Computed values

r²SCAN run on Al1 B1 N2 (P3m1, trigonal), at 4 GPa finished: volume strain ε_V = -1.490 %
r²SCAN run on In2GaAsSb2 (P-4m2), at 4 GPa finished: volume strain ε_V = -6.602 %
r²SCAN run on MnAu5 (P-62m), at 9 GPa finished: volume strain ε_V = -5.342 %
r²SCAN run on Ga1 N1 Ti2 (R3̄m, rhombohedral), at 20 GPa finished: volume strain ε_V = -9.211 %